DFT results

Y in place of Hf paired with a vacancy of O at the 180° domain wall on (010) in polar orthorhombic (Pca21) HfO2 (with the tetragonal pattern reversed and the polar layers in register, which is locally Pbca, charge +1, defect at (0, 0, 0) and (0.25, -0.25, 0.25) of the non-polar parent's cell, 3-fold O site, one defect per 53 Å² of wall, wall moving with oxygen crossing the cation plane) was studied in r²SCAN+rVV10 (remark: not checked against measurements), where its activation energy for motion of an equal area of pristine domain wall equals 0.826 eV.
O_N at the 180° domain wall parallel to (21-30) in hexagonal wurtzite AlN (an IDB* with a kink every 2½ cells, whose step moves those kinks, at -2% biaxial strain across the polar axis, charge +1, one defect per 81 Å² of wall) was studied in LDA on r²SCAN+rVV10 geometries (remark: not checked against measurements), where its activation energy for motion of an equal area of pristine domain wall equals 1.209 eV.
La_Hf–V_O complex at the 180° (010) domain wall in orthorhombic Pca2_1 HfO2 (with the tetragonal pattern reversed and the polar layers in register, which is locally Pbca, charge +1, defect at (0, 0, 0) and (0.25, -0.25, -0.25) of the non-polar parent's cell, 3-fold O site, one defect per 53 Å² of wall, wall moving with oxygen crossing the cation plane) was studied in PBEsol on r²SCAN+rVV10 geometries (remark: not checked against measurements), where its activation energy for motion of an equal area of pristine domain wall equals 0.806 eV.
Al_Hf–V_O complex at the 180° (010) domain wall in orthorhombic Pca2_1 HfO2 (with the tetragonal pattern reversed and the polar layers in register, which is locally Pbca, charge +1, defect at (0, 0, 0) and (-0.25, -0.25, -0.25) of the non-polar parent's cell, 3-fold O site, one defect per 53 Å² of wall, wall moving with oxygen crossing the cation plane) was studied in r²SCAN+rVV10 (remark: not checked against measurements), where its activation energy for motion of an equal area of pristine domain wall equals 0.826 eV.
Al_Hf–V_O complex at the 180° (100) domain wall in orthorhombic Pca2_1 Hf0.5Zr0.5O2 (with the tetragonal pattern reversed and the polar layers in register, cations ordered in planes that alternate along c, charge +1, defect at (0, 0, 0) and (0.25, -0.25, 0.25) of the non-polar parent's cell, 3-fold O site, one defect per 51 Å² of wall, wall moving with oxygen crossing the cation plane) was studied in HSE06 on r²SCAN+rVV10 geometries (remark: not checked against measurements), where its activation energy for motion of an equal area of pristine domain wall equals 0.106 eV.
Within LDA on r²SCAN+rVV10 geometries, La_Hf–V_O complex at the 180° (010) domain wall in orthorhombic Pca2_1 Hf0.5Zr0.5O2 (with the tetragonal pattern reversed and the polar layers in register, which is locally Pbca, cations ordered in planes that alternate along c, charge +1, defect at (0, 0, 0) and (0.25, -0.25, -0.25) of the non-polar parent's cell, 3-fold O site, one defect per 53 Å² of wall, wall moving with oxygen crossing the cation plane) (remark: not checked against measurements) is found to have an activation energy for motion of an equal area of pristine domain wall of 0.766 eV.